{"formula": "Au2PdTi2", "sg": "Cmcm, #63", "xc": "DFT-r2SCAN", "theoretical band gap [eV]": 0.00}
{"formula": "Sn6Fe6Gd", "sg": "Cmcm, #63", "xc": "DFT-r2SCAN", "elastic stiffness constant C11 [GPa]": 237, "elastic stiffness constant C12 [GPa]": 40.1, "elastic stiffness constant C13 [GPa]": 38.6, "elastic stiffness constant C22 [GPa]": 191, "elastic stiffness constant C23 [GPa]": 64.0, "elastic stiffness constant C33 [GPa]": 194}
{"formula": "KCeInSe3", "sg": "P21/m", "xc": "r2SCAN+rVV10", "average Bader volume per K atom [Å³]": 22.4, "average Bader volume per Ce atom [Å³]": 20.4, "average Bader volume per In atom [Å³]": 24.6, "average Bader volume per Se atom [Å³]": 38.9}
{"formula": "Al4Cu2Pd", "sg": "I4/mmm, #139", "xc": "DFT-r2SCAN", "absorption cross section per particle volume (C_abs/V) for a small sphere immersed in water, 400 to 700 nm [μm²/μm³]": 12, "absorption cross section per particle volume (C_abs/V) for a small sphere immersed in water, 700 to 1350 nm [μm²/μm³]": 6.1}
{"formula": "C2H5BrN6PbS", "sg": "P21/c, #14", "xc": "r2SCAN+rVV10", "electron mass 19° off the ab-plane normal [m₀]": 2.1, "effective electron mass in the b direction [m₀]": 2.4, "electron effective mass in a direction tilted 19 degrees from the a axis [m₀]": 5.0}
{"formula": "InTl3F6", "sg": "Fm-3m, #225", "xc": "DFT-r2SCAN", "average Bader volume per Tl atom [Å³]": 30.7, "average Bader volume per In atom [Å³]": 10.9, "average Bader volume per F atom [Å³]": 16.4}
{"formula": "Al3Fe2", "sg": "I4/mmm, #139", "xc": "DFT-r2SCAN", "interband ε2 at 0.5 eV": 25, "interband ε2 at 0.75 eV": 17, "interband ε2 at 1 eV": 15, "interband ε2 at 1.25 eV": 14, "interband ε2 at 1.5 eV": 21, "interband ε2 at 2 eV": 16}
{"formula": "Sr2NiCu", "sg": "R3m", "xc": "r2SCAN+rVV10", "compression modulus [GPa]": 28}
{"formula": "GaRh5Y6", "sg": "Immm, #71", "xc": "DFT-r2SCAN", "volume per atom [Å³/atom]": 20.4}
{"formula": "YFePoO6", "sg": "P-31c", "xc": "r2SCAN+U", "ΔE_hull [meV per atom]": 56, "mass per unit volume [g cm⁻³]": 6.32, "formation energy with SOC [eV/atom]": -1.858}
{"formula": "UAg2Cs2Te4", "sg": "C2/m, #12", "xc": "DFT-HSE06", "theoretical band gap [eV]": 1.19}
{"formula": "GdNaCs2P2", "sg": "Ibam, #72", "xc": "r2SCAN+rVV10", "hole effective mass along [001] [m₀]": 0.66, "effective hole mass parallel to a [m₀]": 1.1, "m*h,b [m₀]": 5.9}
{"formula": "CuLi3Te2", "sg": "Ibam, #72", "xc": "r2SCAN with spin–orbit coupling", "energy separation between the VBM and the split-off band [eV]": 0.59, "valence-band spin splitting Δv [meV]": 0.00, "valence-band spin-splitting strength αv [eV Å]": 0.00, "conduction band spin-splitting energy [meV]": 0.00, "conduction band spin splitting parameter αc [eV Å]": 0.00}
{"formula": "Rb2IBr8", "sg": "P-1, #2", "xc": "r2SCAN+rVV10", "magnetic moment per atom [μB/atom]": 0.00}
{"formula": "In2CeRbBr6", "sg": "R3, #146", "xc": "r2SCAN+U", "magnetic moment per atom [μB/atom]": 0.10}
{"formula": "PtIrRhNi", "sg": "P4mm, #99", "xc": "DFT-r2SCAN", "Pt 5d PDOS per atom integrated over occupied states": 8.9, "occupied Pt 5d band center relative to the Fermi level [eV]": -3.74}
{"formula": "Sn2PdCa2", "sg": "P4/mbm, #127", "xc": "DFT-r2SCAN", "unscreened intraband plasma energy [eV]": 2.93, "minimum Drude plasma frequency over polarization directions [eV]": 2.17, "lowest plasmon energy [eV]": 11.86, "plasmonic FOM (−Re ε/Im ε) at 633 nm": 0.07, "fraction of incident sunlight absorbed by an opaque specimen [%]": 48, "VLT (10 nm film) [%]": 31}
{"formula": "TiTl2LiCl6", "sg": "C2/m, #12", "xc": "r2SCAN+U+rVV10 shifted to the HSE06 gap", "n∞": 1.96, "electronic contribution to the dielectric constant": 3.85, "refractive index at 589 nm": 2.02, "static electronic birefringence": 0.025, "Δn(589 nm)": 0.029, "Vd": 25}
{"formula": "Ga3Sr3Ge2SbO14", "sg": "P321, #150", "xc": "r2SCAN shifted to the HSE06 gap", "n∞": 1.76, "electronic contribution to the dielectric constant": 3.11, "refractive index at 589 nm": 1.79, "static electronic birefringence": 0.033, "Δn(589 nm)": 0.034, "Vd": 49}
{"formula": "Ga4RhCo3", "sg": "Pmmm, #47", "xc": "DFT-r2SCAN", "largest sphere-integrated spin magnetic moment [μ_B]": 0.89}
{"formula": "Al9Mn2Ba", "sg": "P6/mmm, #191", "xc": "DFT-r2SCAN", "modulus of rigidity [GPa]": 54.4, "Young's modulus E [GPa]": 130, "Poisson's coefficient ν": 0.20, "mass per unit volume [g cm⁻³]": 3.61, "bulk modulus of elasticity [GPa]": 71.5, "universal anisotropy": 0.16}
{"formula": "PdCs2Cl2F2", "sg": "Cmmm, #65", "xc": "DFT-HSE06", "theoretical direct gap Eg^dir [eV]": 3.49, "theoretical SOC-corrected band gap [eV]": 3.42}
{"formula": "MnCsSeBr6", "sg": "P1, #1", "xc": "DFT-HSE06", "magnitude of the largest Mn magnetic moment within atomic spheres [μ_B]": 4.37, "magnitude of the largest Se magnetic moment within atomic spheres [μ_B]": 0.35, "magnitude of the largest Br magnetic moment within atomic spheres [μ_B]": 0.12}
{"formula": "Nb3TiBa4O12", "sg": "Im-3m, #229", "xc": "r2SCAN+U", "absorption cross section per particle volume (C_abs/V) for a small sphere immersed in water, 400 to 700 nm [μm²/μm³]": 2.9, "absorption cross section per particle volume (C_abs/V) for a small sphere immersed in water, 700 to 1350 nm [μm²/μm³]": 43}